Simulation summary

| crystal | symmetry | case | functional | result |
|---|---|---|---|---|
| monoclinic CsK(OH)I | No. 11 | - | r²SCAN+rVV10 | 5p-projected electron count per Cs site in the occupied bands 6.0; DOS-weighted average of E − E$_{VBM}$ over occupied Cs 5p states -7.26 eV; 3p-projected electron count per K site in the occupied bands 6.0; DOS-weighted average of E − E$_{VBM}$ over occupied K 3p states -11.94 eV; 2p-projected electron count per O site in the occupied bands 5.2; DOS-weighted average of E − E$_{VBM}$ over occupied O 2p states -1.19 eV |
| Cs2PaNp3O12 | P-1 | 237Np Mössbauer spectrum | r2SCAN meta-GGA | mean IS (vs. NpAl$_{2}$) -52 mm/s |
| La4SnSiTe2 | P2/m | - | r²SCAN+rVV10 | total DOS at the Fermi energy calculated with SOC 0.13 per eV per atom |
| Ni6BP2 | P-62m | - | r2SCAN meta-GGA | average interband dielectric loss factor ε″ over the 800–2500 nm band 27 |
| orthorhombic HoPt | No. 62 | - | r2SCAN meta-GGA | average interband dielectric loss factor ε″ over the 800–2500 nm band 32 |
| Ti5Zn2C3 | R-3m | - | r2SCAN meta-GGA | elastic stiffness C11 331 GPa; elastic stiffness C12 83.9 GPa; elastic stiffness C13 60.7 GPa; elastic stiffness C33 251 GPa; elastic stiffness C44 62.4 GPa; elastic stiffness C14 0.9 GPa |
| cubic Cu$_{3}$MgScSe$_{4}$ | No. 215 | - | r2SCAN meta-GGA | calculated E$_{gap}$ 1.57 eV |
| tetragonal NaYCr$_{2}$O$_{8}$ | No. 119 | - | r²SCAN + spin-orbit coupling | hole-band spin splitting 0.00 meV; spin splitting of the conduction band 0.00 meV |
| CaGa2As2 | P2/m | - | r2SCAN meta-GGA | electron effective mass along the b axis 0.17 m_0; effective mass of electrons at an angle of 13° to the normal of the (100) plane 0.23 m_0; electron effective mass at 13° from the c axis 0.39 m_0 |
| monoclinic La$_{4}$Bi$_{2}$PSe | No. 10 | - | r²SCAN+rVV10 | mean Bader atomic volume of lanthanum 24.1 Å^3; mean Bader atomic volume of bismuth 44.5 Å^3; mean Bader atomic volume of phosphorus 35.0 Å^3; mean Bader atomic volume of selenium 34.9 Å^3 |
| monoclinic RaTi(PO$_{4}$)$_{2}$ | No. 12 | - | r2SCAN meta-GGA | energy separation between the two highest valence bands 0.10 eV |
| cubic ordered Ba$_{0.75}$Ca$_{0.25}$ | No. 225 | - | r2SCAN meta-GGA | atomic volume 59.0 Å3/atom |